Simulation summary

According to PBE0, zinc-blende beryllium selenide (F-43m) has an energy of formation of -0.9 eV per atom.
At the HSE06, corrected for spin-orbit coupling level, monoclinic K3Ta2AsS11 (Cc) shows an energy of formation of -0.9 eV per atom.
At the OFR2 level, trigonal iron dibromide (FeBr2) (P-3m1) shows an energy of formation of -0.5 eV per atom. As measured, it has a formation enthalpy of -249.8 kJ/mol (298 K).
According to HSE06 hybrid DFT, tetragonal FeSb2O4 (P4_2/mbc) has an energy of formation of -1.4 eV per atom.
At the LAK level, cubic boron antimonide shows an energy of formation of 0.3 eV per atom.
According to LAK, monoclinic CsInTe2 (C2/c) has an energy of formation of -0.9 eV per atom.
At the DFT (PBEsol) level, cubic Sn2Ta2O7 (Fd-3m) shows an energy of formation of -2.3 eV per atom.
According to PBE0, monoclinic Ba2ZnSi2O7 (C2/c) has an energy of formation of -2.9 eV per atom.
According to r²SCAN+rVV10, RbH2PO4 (I-42d) has an energy of formation of -2.0 eV per atom. As measured, it has a formation enthalpy of -1569.7 kJ/mol (298 K).
At the HSE06+D3 level, BaH2 (Pnma) shows an energy of formation of -0.7 eV per atom. As measured, it has a formation enthalpy of -40.9 kcal/mol (distorted PbCl2 type).
At the B3LYP level, ammonium chloride phase III shows an energy of formation of -0.6 eV per atom. When NH4Cl (sal ammoniac, Pm-3m) is measured, the formation enthalpy is -75.15 kcal/mol.
According to rVV10, RbAuI3 (C2/m) has an energy of formation of -0.7 eV per atom.